{"formula": "K2Cd2Ge2O7", "sg": "C2221", "xc": "PBE0", "electronic dielectric constant": 2.86, "minimum optical phonon frequency at q = 0 [cm⁻¹]": 39, "highest phonon frequency at Γ with the non-analytical term correction [cm⁻¹]": 857}
{"formula": "NaErTi2O6", "sg": "Pmn21", "xc": "r²SCAN", "electronic dielectric constant": 5.52}
{"formula": "SrTiN2", "sg": "P4/nmm", "xc": "r²SCAN", "electronic dielectric constant": 7.26, "minimum optical phonon frequency at q = 0 [cm⁻¹]": 113, "highest phonon frequency at Γ with the non-analytical term correction [cm⁻¹]": 848, "average frequency of the IR-active modes [cm⁻¹]": 191}
{"formula": "Mg3NiO4", "sg": "Pm-3m", "xc": "HSE06, on the structure from r²SCAN", "electronic dielectric constant": 3.53}